Simulation summary

| formula | symmetry | case | method | remark | result |
|---|---|---|---|---|---|
| Zr4CO | Pnc2 | neutral missing carbon atom (VC), 24-atom supercell, elemental reference states | SevenNet-l3i5 (machine-learned potential) | - | formation enthalpy 1.6 eV |
| ordered Zr0.75Ti0.25Sb0.5As0.5 | P3m1 | neutral titanium on the antimony site (TiSb) (next to 3 Ti and 3 Zr), calculated in a cell of 32 atoms | r2SCAN+SOC | - | density of states N(E) averaged over approximately E_F ± 0.4 eV 0.584 states/eV per atom |
| Sc-Hf-Ru-Ni compound ScHfRuNi | F-43m | cobalt substitutional on ruthenium (CoRu), sublattice concentration 1/8 | PBEsol | - | substitutional energy 0.6 eV |
| Ni-Cu-Al compound NiCu4Al5 | P4/mmm | (1 0 1) face, film thickness 5.8 Å | LDA | doubtful | density of states N(E) averaged over approximately E_F ± 0.2 eV 0.415 states/eV per atom |
| Ti-Mo compound TiMo3 | P21/m | (0 1 0) face, film thickness 8.8 Å | PBEsol | - | work function φ 4.6 eV |
| strontium palladium phosphide Sr3PdP4 | Immm | - | PBEsol | - | bulk modulus 63 GPa |
| GaSn7Si6Ge10 | P1 | distant pair | SOGGA | doubtful | density of states N(E) averaged over approximately E_F ± 0.4 eV 0.126 states/eV per atom |
| ScTeI | Pmmn | - | HSE06+D3 | - | computed E_g^dir 1.491 eV; harmonic average of the effective mass of holes over crystal directions 0.354 m_e |